Task: estimate the r2SCAN result for LaMgCuZn in F-43m, cubic.
Answer: bulk modulus B_0 60 GPa

Task: estimate the r2SCAN result for GdScSi in I4/mmm, tetragonal.
Answer: real part of the relative permittivity at 633 nm 4.3 and absorptive part ε_2 of the complex permittivity for 633 nm light 21

Task: estimate the r2SCAN+rVV10 result for GdBiSe3 in R3m, rhombohedral.
Answer: electron eff. mass (ab plane) 0.33 m_e and electron effective mass along the c axis 1.2 m_e

Q: What does r2SCAN give for CaMgAl in Imma, orthorhombic?
A: The electron occupation of the 3p subshell per aluminum atom is 3.2 and the DOS-weighted average of E − E_F over occupied Al 3p states is -2.13 eV.

Q: What does r2SCAN give for Fe5IrAl6 in Cmmm, orthorhombic?
A: The d(log moment)/d(log volume) is 1.32 and the modulus of hydrostatic compression is 151 GPa.

Task: estimate the r2SCAN result for Nb2Se3 in C2/m, monoclinic.
Answer: elastic constant C11 85.3 GPa, elastic constant C12 50.0 GPa, elastic constant C13 37.5 GPa, elastic constant C22 163 GPa, elastic constant C23 63.2 GPa and elastic constant C33 127 GPa

Q: What does r2SCAN give for La2NiIr3Ge4 in P-4m2?
A: The average Bader volume of La is 20.4 Å³, the average Bader volume of Ni is 14.5 Å³, the average Bader volume of Ir is 22.7 Å³ and the average Bader volume of Ge is 15.5 Å³.

Task: estimate the r2SCAN result for La3Ni7Ru2 in R-3m, rhombohedral.
Answer: V/N 15.6 Å^3/atom

Q: What does r2SCAN give for the 119Sn Mössbauer spectrum of LiNi2Sn in Fm-3m?
A: The isomer shift (IS) at the Sn site relative to CaSnO3 or SnO2 is 1.38 mm/s and the quadrupolar splitting for Sn is 0.00 mm/s.

Task: estimate the HSE06 result for Li4RhNbO6 in C2.
Answer: computed E_g 3.86 eV

Task: estimate the r2SCAN result for Na2Zn2Si2O7 in Ama2, orthorhombic.
Answer: V/N 12.3 Å^3/atom

Q: What does r2SCAN give for Ca3Ag4Zn2 in C2/m?
A: The optical reflectivity R at 450 nm is 74 %, the optical reflectivity R at 550 nm is 75 %, the optical reflectivity R at 633 nm is 70 % and the optical reflectivity R at 650 nm is 70 %.

Q: What does HSE06 give for NiNb4Se8 in P63/mmc, hexagonal?
A: The computed direct band gap is 0.30 eV.

Q: What does r2SCAN give for La3IrSi2 in Pnma?
A: The nearest-neighbour Ir–Si distance is 2.56 Å, the nearest-neighbour La–Ir distance is 2.90 Å and the nearest-neighbour La–Si distance is 3.03 Å.

Q: What does r2SCAN give for Ta6WRh in I4/mmm?
A: The mean atoms-in-molecules (AIM) charge on Ta is 0.35 e, the mean atoms-in-molecules (AIM) charge on W is -0.77 e and the mean atoms-in-molecules (AIM) charge on Rh is -1.34 e.

Task: estimate the r2SCAN+rVV10 result for Nb5V3S20 in Cm, monoclinic.
Answer: average Bader volume of Nb 11.7 Å³, average Bader volume of V 9.3 Å³ and average Bader volume of S 22.5 Å³

Q: What does r2SCAN give for La2ScIr4Ge3 in P-4m2?
A: The CIELAB lightness L* is 72, the CIELAB a* is -2, the color parameter b* is -3 and the CIELAB chroma is 3.

Q: What does r2SCAN give for the 193Ir Mössbauer spectrum of Sr2MgIr2 in Immm, orthorhombic?
A: The Ir isomer shift δ (vs. Ir metal) is 1.62 mm/s.

Q: What does r2SCAN give for Y2Rh4Ga3 in Cmce, orthorhombic?
A: The 400–700 nm absorption cross section per volume of a sphere in water in the small-particle limit is 15 μm²/μm³ and the 700–1350 nm absorption cross section per volume of a sphere in water in the small-particle limit is 4.5 μm²/μm³.

Task: estimate the r2SCAN+U result for MgNiGeO4 in Imma.
Answer: electron m* (∥ a) 0.36 m_e, electron m* (∥ b) 0.36 m_e and electron effective mass along the c axis 0.37 m_e

Task: estimate the r2SCAN+rVV10 result for LaAuTe in P4/nmm, tetragonal.
Answer: V/N 28.8 Å^3/atom

Task: estimate the r2SCAN+rVV10 result for ordered W0.5Mo0.5S2 in Cmm2, orthorhombic (remark: elastically unstable).
Answer: elastic constant C44 -7.9 GPa, elastic constant C55 90.9 GPa and elastic constant C66 24.5 GPa

Q: What does r2SCAN give for BiAm3O3 in C2/m, monoclinic?
A: The magnetization M is 2.64 μB per atom.

Task: estimate the HSE06 result for CuMgP2O7 in P-1, triclinic.
Answer: computed E_g 4.37 eV